| formula | symmetry | case | functional | result |
|---|---|---|---|---|
| MnCs4As2S8(010) slab | P-1, no. 2 | terminated by Cs over S | r2SCAN+rVV10 | outer atoms move out from slab middle (Cs) 0.44 Å |
| Cu2CoSiO5 | C2/m | (11-1) surface, ending in half a plane of Cu over Cu and O | r2SCAN+U | outer atoms move out from slab middle (Cu) -0.45 Å |
| Dy3Cu4Sn4 | Immm | (011) surface, ending in DyCu over Sn | DFT-r2SCAN | outer atoms move out from slab middle (Cu) -0.82 Å; outer atoms move out from slab middle (Dy) -0.26 Å |
| InN(10-10) slab | - | terminated by InN over InN | DFT-r2SCAN | outer atoms move out from slab middle (In) -0.27 Å; outer atoms move out from slab middle (N) -0.01 Å |
| Magnéli phase V5O9(10-1) slab | P-1, no. 2 | terminated by O over O, O and 2 V | DFT-r2SCAN | outer atoms move out from slab middle (O) 0.02 Å |
| C15 Ir2Sc(110) slab | - | terminated by half a plane of Ir over ScIr | DFT-r2SCAN | outer atoms move out from slab middle (Ir) -0.22 Å |
| ThPSe(101) slab | P4/nmm, no. 129 | terminated by Se over P | DFT-r2SCAN | outer atoms move out from slab middle (Se) -0.03 Å |
| A15 Ta3Sb(211) slab | - | terminated by Ta over TaSb | DFT-r2SCAN | outer atoms move out from slab middle (Ta) -0.27 Å |
| HfMgY2O6(111) slab | P21/c, no. 14 | terminated by O over 2 O, O and O | DFT-r2SCAN | outer atoms move out from slab middle (O) -0.07 Å |
| CaZn2Ge2 | I4/mmm | (112) surface, ending in Ge over CaZn2 | DFT-r2SCAN | outer atoms move out from slab middle (Ge) 0.03 Å |
| RuMo2B2(010) slab | Pnnm, no. 58 | terminated by B over Ru | DFT-r2SCAN | outer atoms move out from slab middle (B) -0.21 Å |
| VP2(100) slab | C2/m, no. 12 | terminated by P over P and V | DFT-r2SCAN | outer atoms move out from slab middle (P) -0.12 Å |
| SnSr2S5(010) slab | P21212, no. 18 | terminated by S over SrS | DFT-r2SCAN | outer atoms move out from slab middle (S) 0.01 Å |
| Ni4Co5(100) slab | I4/mmm, no. 139 | terminated by half a plane of CoNi2 over Co2Ni | DFT-r2SCAN | outer atoms move out from slab middle (Ni) -0.09 Å; outer atoms move out from slab middle (Co) -0.14 Å |
| Ba2YTaO6 | Fm-3m | (110) surface, ending in 2 O over Ba2YTaO2 | DFT-r2SCAN | outer atoms move out from slab middle (O) -0.18 Å |
| matlockite-type PrOCl(103) slab | - | terminated by Cl over PrO | DFT-r2SCAN | outer atoms move out from slab middle (Cl) 0.20 Å |
| K3GeO3NH2(010) slab | P-1, no. 2 | terminated by K over H | DFT-r2SCAN | outer atoms move out from slab middle (K) -0.15 Å |
| Zr5C4(10-11) slab | R-3m, no. 166 | terminated by Zr over C, Zr, C, Zr, Zr, C and C | DFT-r2SCAN | outer atoms move out from slab middle (Zr) -0.21 Å |
| AlTi3N(010) slab | Cmcm, no. 63 | terminated by half a plane of Al over 2 Ti | DFT-r2SCAN | outer atoms move out from slab middle (Al) -0.04 Å |
| InPd5Se(101) slab | P4/mmm, no. 123 | terminated by half a plane of Pd over Pd and Pd | DFT-r2SCAN | outer atoms move out from slab middle (Pd) -0.36 Å |
| AuCaSb(10-12) slab | P63/mmc, no. 194 | terminated by AuSb over 2 Ca | DFT-r2SCAN | outer atoms move out from slab middle (Au) -0.87 Å; outer atoms move out from slab middle (Sb) 0.10 Å |
| Nb4CrS8(0001) slab | P63/mmc, no. 194 | terminated by half a plane of Cr over 4 S | DFT-r2SCAN | outer atoms move out from slab middle (Cr) -0.15 Å |
| scheelite-type HfSiO4(101) slab | - | terminated by HfO over O | DFT-r2SCAN | outer atoms move out from slab middle (O) 0.26 Å; outer atoms move out from slab middle (Hf) -0.29 Å |
| ordered Ba0.8Ca0.2S(10-17) slab | R-3m, no. 166 | terminated by half a plane of Ca over S | r2SCAN+rVV10 | outer atoms move out from slab middle (Ca) -0.56 Å |